Simulation summary

transition-state theory on rev-vdW-DF2//r2SCAN+rVV10 gives the reaction [C5H7O2]* + Mo(C6H6)2 → [C5H7O2]Mo(C6H6)* + C6H6 at a full inhibitor layer of acetylacetone (enol) (bound by Hacac → C5H7O2* + ½ H2; 3.4 per nm²), less one molecule per cell, on clean TiN (100) facet (10 Pa gas pressure, 1.78 nm² cell) (remark: not checked against measurements; the top may be a constrained point on the way into the layer; with estimated vibrations) a log10(k_−1/s⁻¹) for the reverse step at 250 °C of 7.4.
transition-state theory on optB88-vdW//r2SCAN+rVV10 predicts that the reaction C8H17S* + H2 → OctSH + H* at a full inhibitor layer of 1-octanethiol (bound by OctSH → C8H17S* + ½ H2; 6.1 per nm²) on bare Cu(111) (1.48 nm² cell, gas at 10 Pa) (remark: r2SCAN+rVV10 missed its lab check on layers' densities and losses; a higher saddle may lie on the way) has a log10(k_−1/s⁻¹) for the reverse step at 250 °C of 10.0 and a log10 of the fraction of impinging molecules that react at 250 °C of -20.0.
transition-state theory on r2SCAN+rVV10 gives the reaction Si(OH)(OtBu)3 → Si(OtBu)3* + OH* (Si(OH)(OtBu)3 = tris(tert-butoxy)(hydroxy)silane) at a full inhibitor layer of (dimethylamino)trimethylsilane (bound by SiMe3(NMe2) → SiC5H14N* + ½ H2; 2.0 per nm²) on bare tungsten(110) (10 Pa gas pressure, 1.48 nm² cell) (remark: not checked against measurements; a product has no bond to the surface, and might desorb; an unconfirmed saddle; its electronic state is in doubt; other bonds change too; with estimated vibrations) a log10(k_−1/s⁻¹) for the reverse step at 250 °C of -15.3.
transition-state theory on rev-vdW-DF2//r2SCAN+rVV10 predicts that the reaction C8H18O3P* + H2O → OctPO3H2 + OH* at a full inhibitor layer of octylphosphonic acid (bound by OctPO3H2 → PC8H18O3* + ½ H2; 5.7 per nm²) on bare ruthenium(0001) (10 Pa gas pressure, 1.57 nm² cell) (remark: r2SCAN+rVV10 missed its lab check on layers' densities and losses; a higher saddle may lie on the way; other bonds change too) has a log10(k_−1/s⁻¹) for the reverse step at 250 °C of 12.2 and a log10 of the fraction of impinging molecules that react at 250 °C of -26.8.